Calculated properties

At the r2SCAN+rVV10 level, intermetallic Ba3Sn2 (P4/mbm) (remark: the magnetic order is undecided) shows a total magnetic moment per atom of 0.09 Bohr magnetons per atom.
At the HSE06+D3 level, delafossite LaCuO2 (R-3m) shows a total magnetic moment per atom of 0.00 Bohr magnetons per atom.
According to DFT-r2SCAN, AsNdOZn (P4/nmm) (remark: 4f moments left out) has a total magnetic moment per atom of 0.00 Bohr magnetons per atom.
At the r2SCAN+U level, the magnesium iron vanadium oxide Mg3Fe4V6O24 (P-1) shows a total magnetic moment per atom of 0.00 Bohr magnetons per atom.
At the DFT-r2SCAN level, the indium bismuth telluride In2BiTe (R-3m) shows a total magnetic moment per atom of 0.00 Bohr magnetons per atom.
At the DFT-r2SCAN level, the vanadium rhodium carbide V2RhC (P63/mmc) shows a total magnetic moment per atom of 0.00 Bohr magnetons per atom.
According to vdW-DF-cx, Cu2MgIn2S5 (C2221) has a total magnetic moment per atom of 0.00 Bohr magnetons per atom.
According to DFT-HSE06, Ba3(AsO4)2 (barium arsenate) (R-3m) has a total magnetic moment per atom of 0.00 Bohr magnetons per atom.
According to DFT-r2SCAN, Sr3Si4 (C2/c) has a total magnetic moment per atom of 0.00 Bohr magnetons per atom.
At the DFT-r2SCAN level, AlAsCdSe (R3m) shows a total magnetic moment per atom of 0.00 Bohr magnetons per atom.
At the r2SCAN+U level, CaMnSnO4 (Pnma) shows a total magnetic moment per atom of 0.00 Bohr magnetons per atom.
According to r2SCAN+rVV10, AgCdInSe3 (Cm) has a total magnetic moment per atom of 0.00 Bohr magnetons per atom.
At the DFT-r2SCAN level, the scandium zirconium nitride ScZr4N5 (C2/m) shows a total magnetic moment per atom of 0.00 Bohr magnetons per atom.
At the DFT-r2SCAN level, the hafnium zirconium carbide HfZr2C (R-3m) shows a total magnetic moment per atom of 0.00 Bohr magnetons per atom.
According to r2SCAN+rVV10, the strontium lanthanum telluride SrLa4Te5 (I4/m) has a total magnetic moment per atom of 0.00 Bohr magnetons per atom.
According to r2SCAN+rVV10, Bi(N3)3 (bismuth triazide) (P-1) has a total magnetic moment per atom of 0.00 Bohr magnetons per atom.
At the r2SCAN+U+rVV10 level, O7Si2Ti2 (C2/m) shows a total magnetic moment per atom of 0.00 Bohr magnetons per atom.
At the r2SCAN+rVV10 level, the sodium rhodium oxide NaRhO2 (P63/mmc) shows a total magnetic moment per atom of 0.00 Bohr magnetons per atom.
At the r2SCAN+D4 level, AlAsO3 (aluminum arsenite) (R-3) shows a total magnetic moment per atom of 0.00 Bohr magnetons per atom.
At the r2SCAN+rVV10 level, Hg2Cd3SeS4 (I-4m2) shows a total magnetic moment per atom of 0.00 Bohr magnetons per atom.
At the DFT-r2SCAN level, the indium vanadium chloride InV2Cl6 (P-31m) (remark: the magnetic order is undecided) shows a total magnetic moment per atom of 0.56 Bohr magnetons per atom.
According to r2SCAN0, YHfF7 (P21) has a total magnetic moment per atom of 0.00 Bohr magnetons per atom.
At the r2SCAN+rVV10 level, the magnesium manganese telluride Mg3MnTe4 (P-4m2) shows a total magnetic moment per atom of 0.00 Bohr magnetons per atom.
At the HSEsol level, HgCdTe2 (R3m) shows a total magnetic moment per atom of 0.00 Bohr magnetons per atom.
According to r2SCAN+rVV10, La2In3Bi3 (Pmmm) has a total magnetic moment per atom of 0.00 Bohr magnetons per atom.
According to r2SCANh, O5Pr2S2Ti2 (I4/mmm) (remark: 4f moments left out) has a total magnetic moment per atom of 0.00 Bohr magnetons per atom.
According to rev-vdW-DF2, mitrofanovite Pt3Te4 has a total magnetic moment per atom of 0.00 Bohr magnetons per atom.
At the r2SCAN+rVV10 level, CsMgGaF6 (Imma) shows a total magnetic moment per atom of 0.00 Bohr magnetons per atom.
At the DFT-r2SCAN level, Hf3Co8Zn (R3m) shows a total magnetic moment per atom of 0.79 Bohr magnetons per atom.
At the DFT-r2SCAN level, the zirconium tantalum carbide ZrTaC2 (R-3m) shows a total magnetic moment per atom of 0.00 Bohr magnetons per atom.
According to r2SCAN+U, C6Ca3Fe2MgO18 (P-1) has a total magnetic moment per atom of 0.00 Bohr magnetons per atom.
According to r2SCAN+U, GeNiO3 (R3c) has a total magnetic moment per atom of 0.00 Bohr magnetons per atom.